With r2SCAN meta-GGA, we obtain for La₃Ga₂Al₄ intermetallic [C2/m] an elastic constant C46 of -2.4 GPa.
With r2SCAN meta-GGA, we obtain for CrNi₂Pt₉ intermetallic [P4/mmm] a chromium electric field gradient (Vzz) of 0.16 ×10²¹ V/m², an electric field gradient asymmetry η at the chromium nucleus of 0.00, an abs(CQ) for Cr of 0.591 MHz and a highest ν_NQR(Cr) of 0.296 MHz.
Calculations on ScAuZn [Immm] with r2SCAN meta-GGA yield a bare intraband plasma frequency ħω_p of 4.70 eV, a smallest principal value of unscreened ħω_p of 4.15 eV, a ħω of the lowest plasmon of 12.15 eV, a plasmonic quality factor −ε1/ε2 at 633 nm of 0.33, an opaque-surface solar absorptance α_sol of 40 % and a luminous transmittance of a 10 nm thick film of 33 %.
With r2SCAN+rVV10, we obtain for CsYBeTe3 [Cmcm] an energy above hull (E_hull) of 24 meV per atom, an E_coh of 4.00 eV atom⁻¹, a theoretical density of 4.90 g/cm3 and an energy of formation including the spin-orbit interaction of -1.236 eV atom⁻¹.
With r2SCAN meta-GGA, we obtain for BaCuTeF [P4/nmm] a number of 5p electrons per tellurium atom in filled states of 5.1, a centroid of the occupied Te 5p PDOS (E_VBM = 0) of -3.06 eV, a number of 2p electrons per fluorine atom in filled states of 5.7 and a centroid of the occupied F 2p PDOS (E_VBM = 0) of -5.91 eV.
Calculations on Sc₃CSe₂ [C2/m] with r2SCAN meta-GGA yield an E_f of -1.55 eV atom⁻¹.
Calculations on LaCu₉Zn₃ intermetallic [C2/m] with r2SCAN meta-GGA yield a hyperbolic window width of 0.00 eV and a mean imaginary dielectric constant ε₂ due to interband transitions at wavelengths of 800 to 2500 nm of 56.
With r2SCAN+rVV10, we obtain for AsP₃ [Pm] an average Bader volume per As atom of 21.2 Å^3 and an average Bader volume per P atom of 21.2 Å^3.
With r2SCAN meta-GGA, we obtain for YFe2Al [Pmma] a logarithmic derivative of the magnetic moment with respect to volume of 0.79 and a modulus of hydrostatic compression of 88.8 GPa.
With HSE06 hybrid DFT, we obtain for Ni4PdSe8 [C2/m] a calculated energy band gap of 0.00 eV.
Calculations on Na2SnGeO5 [P4/nmm] with r2SCAN meta-GGA yield a basal-plane hole effective mass of 23 m₀ and a c-axis hole effective mass of 14 m₀.
Calculations on C11H9Cl2N3O4 [P-1] with r2SCAN+rVV10 yield an average QTAIM charge of C of 0.61 e, an average QTAIM charge of H of 0.29 e, an average QTAIM charge of O of -1.20 e, an average QTAIM charge of N of -1.36 e and an average QTAIM charge of Cl of -0.24 e.